Computed values

D022 NbPd3 (space group I4/mmm), Re substituting for Nb, 1 in 9 by hybrid DFT (HSE06) -> substitution energy 2.9 eV
Rb₂NaNbOF₅ (space group I4mm, #107), F-site S (4-fold site), 1 in 20 by r2SCAN+D3(BJ) (remark: doubtful: the average over energy may be far from the value at the Fermi level itself, and can even change the other way) -> density of states within about 0.4 eV of the Fermi level 0.274 states/eV per atom
Cd2SnBr6 (space group C2/m) by r2SCAN+D3(BJ) -> mean electron effective mass 0.57 m_e
ordered In₀.₅Ga₀.₅P (space group R-3m, #166), (11-20)-oriented surface, 6.0 Å film by DFT (r2SCAN) -> ionization energy 4.9 eV
ordered Ta₀.₅Nb₀.₅W₃ (space group P4/mmm, #123) by WC -> density of states within about 0.4 eV of the Fermi level 0.412 states/eV per atom
UHg₂ (space group P6/mmm, #191), (10-10)-oriented surface, 13.2 Å film by WC -> net magnetic moment 1.1 μB/atom
HfNb5C4 (space group C2/m), (100) surface, 13.2 Å film by DFT-PBEsol -> work function 4.2 eV
SrScCuTe₃ (space group P2₁/m, #11), (0 1 0)-oriented surface, 10.5 Å film by MS1 -> electron affinity 3.8 eV
ordered Mg₀.₂₅Zn₀.₇₅LaSn (space group C2/m, #12) by DFT-PBEsol (remark: doubtful: it relaxed to a cell whose proportions differ from the given one's by over 8%) -> bulk modulus 59 GPa
CoNi₂Al₄ (space group R-3m, #166), Ni-site Fe, 1 in 8 by DFT (r2SCAN) -> substitution energy 1.7 eV
ordered ZrPtS₀.₅Se₃.₅ (space group P3m1, #156), Se-site P (site 3 of 7), 1 in 21 by MACE-MPA-0 (machine-learned potential) (remark: doubtful: it includes the strain energy of another functional's geometry) -> substitution energy 1.9 eV
ordered GaTeBr₀.₅I₀.₅ (space group Cm, #8), neutral I-on-Br antisite defect, 36-atom cell by r2SCAN+D4 -> computed widest gap near the Fermi level 1.218 eV, computed gap between filled and empty levels 1.218 eV
ordered Sc₂Al₀.₇₅In₀.₂₅Se (space group R-3m, #166) by DFT-PBEsol -> density of states within about 0.4 eV of the Fermi level 0.457 states/eV per atom
CoCr₂Se₄ (space group C2/m, #12), (1 1 0)-oriented surface, 6.8 Å film by hybrid DFT (HSE06) -> density of states within about 0.2 eV of the Fermi level 0.087 states/eV per atom, spin polarisation near the Fermi level 100 %, largest spin moment on one atom 3.248 μB
Mg₃MoO₆ (space group R3, #146), neutral Mo monovacancy, 70-atom cell by DFT-PBEsol -> mean outward shift of the defect site's first shell of neighbours 0.302 Å, largest shift of a host atom 0.367 Å
Rh₂Au₃Zn₄ (space group P-3m1, #164), (11-20)-oriented surface, 8.6 Å film by vdW-DF3-opt1 (remark: doubtful: it includes the strain energy of another functional's geometry) -> surface energy 1.5 J/m2
NaLi₂Sb (space group Fm-3m, #225) by DFT (r2SCAN) -> computed widest gap near the Fermi level 1.196 eV, computed gap between filled and empty levels 1.196 eV
CuV₂F₁₂ (space group P-1, #2), nanosheet, 2 layers by r2SCAN+D3(BJ)-ATM -> electron affinity 7.1 eV
Fe₄RhPt (space group F-43m, #216), neutral Fe-on-Pt antisite defect, 24-atom cell by SOGGA11 -> density of states within about 0.4 eV of the Fermi level 1.296 states/eV per atom, spin polarisation near the Fermi level 13.14 %, net spin moment of the cell 41.71 μB, largest spin moment on one atom 2.993 μB
La₃Bi₇, thin (010)-oriented layer, about 13 Å thick, with Sb for the outermost Bi by rev-vdW-DF2 -> density of states within about 0.2 eV of the Fermi level 0.493 states/eV per atom
Ca₂Ir₃ZnGa₄ (space group P-4m2, #115) by DFT-PBEsol -> lattice constant a 4.049 Å, lattice constant c 10.90 Å
ordered Pb₃Sn₂S₃Te₁.₅Se₀.₅ (space group Cm, #8) by DFT (r2SCAN) (remark: doubtful: it includes the strain energy of another functional's geometry) -> energy of mixing from Pb3Sn2S3Se2 and Pb3Sn2S3Te2 in the R3m structure 3.478 meV/atom
MgY2S3 (space group I4/mmm) by MACE-MPA-0 (machine-learned potential) -> shear modulus (Hill average) 44.81 GPa, Young's modulus (Hill average) 114.5 GPa, elastic constant C11 142.6 GPa, elastic constant C12 75.31 GPa, elastic constant C13 41.64 GPa, elastic constant C33 170.8 GPa
La₂YLuO₆ (space group R3, #146), neutral La monovacancy (site 1 of 2), 30-atom cell by DFT-PBEsol -> net spin moment of the cell 2.986 μB, largest spin moment on one atom 0.371 μB